Computed values

Within DFT-r2SCAN, CaPdSiN [No. 129] is found to have a density of 4.971 g/cm³, a mean distance to the nearest neighbour of 2.027 Å, a lattice constant a of 3.813 Å, a lattice constant c of 8.667 Å and a mean distance from the Pd site to its 4 nearest neighbours of 2.427 Å.

Sc2Ti4O11 [No. 12] was studied in DFT-HSE06, where its calculated band gap equals 4.21 eV.

RbHgAlF6 [No. 149] (keeping the RbHgGaF6 lattice) was studied in DFT-r2SCAN (remark: without LO-TO splitting), where its top optical phonon equals 548 cm⁻¹.

Within DFT-PBEsol, Ba2WO5 [No. 62] (+3.6% uniaxial deformation along [100]) is found to have a volume of 15.3 Å³ per atom.

CoPtGeSi [No. 26] was studied in DFT-HSE06 (remark: doubtful: it includes the strain energy of another functional's geometry), where its energy of formation equals -0.45 eV per atom.

Within DFT-r2SCAN, LaScSe2 [P4/mmm] (on the lattice of YScSe2) is found to have a resistivity times mean free path, ρλ (in the basal plane) of 10.57 10⁻¹⁶ Ω m² and a resistivity times mean free path, ρλ (along c) of 10.38 10⁻¹⁶ Ω m².

NaAcSbH [No. 187] was studied in DFT-PBEsol, where its elastic Debye temperature equals 242.5 K.

Ni3Sb [No. 221] was studied in DFT-HSE06, where its lowest optical phonon at the zone centre (negative if imaginary) equals 151.2 cm⁻¹.

MgZnY4O8 [F-43m] was studied in r2SCAN+D3(BJ), where its mean electronic relative permittivity equals 3.669, its long-wavelength refractive index (mean over directions) equals 1.915 and its birefringence (extraordinary less ordinary index) equals 0.000.

Within DFT (LDA), Ni4Au [No. 166] (at a pressure of 2 GPa) is found to have a net moment of 0.45 μB per atom.

Within optB86b-vdW, Ga4Al3PAs6 [No. 160] (+3% uniaxial deformation along [0001]) is found to have a calculated smallest direct gap of 0.657 eV.

Within MACE-MPA-0 (machine-learned potential), TiNb2Ru5Al2 [No. 123] is found to have a shear modulus (Hill average) of 90.56 GPa, a Young's modulus (Hill average) of 238.4 GPa, an elastic constant C11 of 338.6 GPa, an elastic constant C12 of 137.8 GPa, an elastic constant C13 of 165.6 GPa and an elastic constant C33 of 329.0 GPa.

Within DFT-r2SCAN, sphalerite ZnTe ([001], [110] shear strain component = +6.75%) is found to have a mean distance to the nearest neighbour of 2.620 Å, a shortest distance from Te to its first shell of neighbours of 2.620 Å and a longest distance from Te to its first shell of neighbours of 2.681 Å.

Within DFT-r2SCAN, In2GaTe2Se [No. 164] (under biaxial strain of +1.5% in the (11-20) plane) is found to have a volume of 27.3 Å³ per atom.

KAgO2 [No. 15] was studied in DFT (LDA), where its energy of formation equals -0.93 eV per atom.

Ba2VO4 [I4/mmm] (+3% biaxial strain in the (100) plane, other dimensions held) was studied in DFT-HSE06, where its net moment equals 0.14 μB per atom.

Within AM05, MnFe3Al6 [No. 38] is found to have a density of states within about 0.4 eV of the Fermi level of 0.800 states/eV per atom, a spin polarisation near the Fermi level of -37.74 % and a largest spin moment on one atom of 1.497 μB.

In2Al2PSb3 [No. 156] was studied in DFT (LDA), where its energy of formation equals -0.12 eV per atom.

Within DFT-r2SCAN, AlGaCO [No. 25] is found to have a volume of 11.6 Å³ per atom.

gamma′-Co4N (under biaxial strain of +1.5% in the (111) plane) was studied in AM05, where its calculated band gap equals 0.00 eV.

Within MACE-MPA-0 (machine-learned potential), Ag2ZnGa2 [No. 164] (remark: without LO-TO splitting) is found to have a top optical phonon of 178 cm⁻¹.

TaCoSi [No. 63] was studied in DFT-PBEsol, where its density of states within about 0.2 eV of the Fermi level equals 0.599 states/eV per atom, its shear modulus (Hill average) equals 145.8 GPa, its Young's modulus (Hill average) equals 366.0 GPa, its Drude plasma energy (mean over directions) equals 3.910 eV, its resistivity times mean free path, ρλ (mean over directions) equals 11.96 10⁻¹⁶ Ω m² and its Poisson's ratio (Hill average) equals 0.256.

CuPS [No. 62] was studied in PBEsol+D3(BJ) (remark: doubtful: it includes the strain energy of another functional's geometry), where its energy of formation equals -0.26 eV per atom.

NiAgIn4 [P4/mmm] was studied in OFR2, where its energy of formation equals -0.13 eV per atom.